Computed values

With PBEsol, we obtain for SnCoTi4 in P4/mcc a lowest Γ-point phonon frequency excluding acoustic modes (imaginary reported as negative) of 61.87 cm⁻¹.

With PBEsol+DMFT, we obtain for Mn2KRbF6 in I-42m (remark: not the ground state) a largest paramagnetic-state d-shell local moment at long times of 4.909 μB and a largest instantaneous d-shell magnetic moment of 4.918 μB.

With PBEsol+D3, we obtain for a V_Sb[0] center in GaBPSb in P3m1 (36-atom simulation cell) a net μ_spin per cell of 0.905 μB and a largest local spin magnetic moment μ_spin of 0.191 μB.

With PBEsol, we obtain for MnBaN3 in Cmcm a lowest Γ-point phonon frequency excluding acoustic modes (imaginary reported as negative) of -65.24 cm⁻¹.

Calculations on an In_Mo center (site 2 of 2) in Mo3TaSe6Te2 in P-6m2 (x_In = 16.7%) with HISS yield a near-Fermi-level density of states (DOS, window half-width ≈ 0.4 eV) of 0.272 states/eV per atom.

With r²SCAN+D3(BJ)-ATM, we obtain for a free-standing 2D crystal of Ga6Te5Se (remark: doubtful) an ionization potential (IP) of 5.3 eV.

With PET-MAD-S 1.6+D3(BJ) (machine-learned potential), we obtain for a S_Hg[0] center in mercury sulfide in P42/mnm (32-atom supercell, Hg-rich conditions) an E_f of 2.4 eV.

Calculations on a Cd_Mg center in Pd5YMg2 in I4/mmm (1 out of 8) with r2SCAN yield an a-axis lattice constant of 4.204 angstrom, a c lattice constant of 14.97 angstrom, a ⟨d⟩ from the doped site to its 12 NNs of 2.824 angstrom and a relative change in volume per atom of 0.599 %.

Calculations on W2NbS3Te3 in Cm with optB86b-vdW yield a near-Fermi-level density of states (DOS, window half-width ≈ 0.2 eV) of 0.398 states/eV per atom.

With HISS+SOC, we obtain for ordered GaP0.75Sb0.25 in Cm a calculated direct band gap of 1.310 eV.

With r²SCAN+D3(BJ), we obtain for a Cd_Al center (next to 1 Al and 3 Te) in Al2GaTe3 in C2/m (1 out of 12) a substitution energy of 0.8 eV.

Calculations on an As_Si center (site 3 of 9) in ordered Sn0.25Si0.75 in P3m1 (1 out of 27) with PET-MAD-S 1.6 (machine-learned potential) yield a substitution energy of -0.3 eV.

With rMS-RPBEl, we obtain for a neutral Bi-on-Pd antisite (site 1 of 4) in HfPd9Bi2 in P4/mmm (24-atom cell) a near-Fermi-level density of states (DOS, window half-width ≈ 0.4 eV) of 0.693 states/eV per atom.

Calculations on Sn4Co2Rh2SrBa in Imma with PET-OMat-S (machine-learned potential) yield a G_VRH of 28.29 GPa, a Young's modulus E in the Hill approximation of 75.36 GPa, an ω_max(Γ) of the simulation cell of 200.1 cm⁻¹, an energy of mixing ΔE_mix (reference states: BaRhCoSn2 and SrRhCoSn2, both in space group P4/nmm) of 3.118 meV atom⁻¹, a Voigt-Reuss-Hill Poisson ratio ν_VRH of 0.332 and a longitudinal acoustic velocity (polycrystalline average) of 3.840 km/s.

With AM05, we obtain for a V_Co[0] center in CoIrScB2 in I-4m2 (25-atom simulation cell) a near-Fermi-level density of states (DOS, window half-width ≈ 0.4 eV) of 0.459 states/eV per atom.

With HISS, we obtain for CoLaPoO6 in P312 a calculated direct band gap of 3.495 eV.